First-principles data

We ran r²SCAN on Ba4Cu40P16O (space group P1, #1) (no spin) and found that its calculated density is 6.93 g/cm^3, its cohesive energy of the solid is 3.92 eV per atom and its N(E_F) is 0.217 per eV per atom.
When Ba2Ga3Ge (space group Fmmm, #69) is calculated with r²SCAN, the calculated density is 5.44 g/cm^3, the formation energy ΔE_cp relative to the most competing phases is -11 meV atom⁻¹, the cohesive energy of the solid is 3.38 eV per atom and the N(E_F) is 0.33 per eV per atom.
When PrIn2Sn (space group P4/mmm, #123) is calculated with r²SCAN, the calculated density is 7.64 g/cm^3, the formation energy ΔE_cp relative to the most competing phases is -1 meV atom⁻¹ and the N(E_F) is 0.48 per eV per atom.
We ran r²SCAN0 on Sr23ScZr4O32 (space group Cmmm, #65) and found that its calculated density is 4.80 g/cm^3 and its formation energy ΔE_cp relative to the most competing phases is 61 meV atom⁻¹.
We ran B3LYP on Mg26CdSe27 (space group Fm-3m) and found that its calculated density is 4.17 g/cm^3 and its formation energy ΔE_cp relative to the most competing phases is 133 meV atom⁻¹.
We ran r²SCAN+rVV10 on PbSi7 (space group P-43m) and found that its calculated density is 3.81 g/cm^3, its formation energy ΔE_cp relative to the most competing phases is 174 meV atom⁻¹, its cohesive energy of the solid is 4.43 eV per atom and its N(E_F) is 0.02 per eV per atom.
When Pd4Sn (space group Cmmm, #65) is calculated with r²SCAN, the calculated density is 10.40 g/cm^3, the formation energy ΔE_cp relative to the most competing phases is 134 meV atom⁻¹, the cohesive energy of the solid is 4.21 eV per atom and the N(E_F) is 0.49 per eV per atom.
When YbCuAl2 (space group R-3m, #166) is calculated with r²SCAN, the calculated density is 6.80 g/cm^3, the formation energy ΔE_cp relative to the most competing phases is 8 meV atom⁻¹, the cohesive energy of the solid is 3.70 eV per atom and the N(E_F) is 0.67 per eV per atom.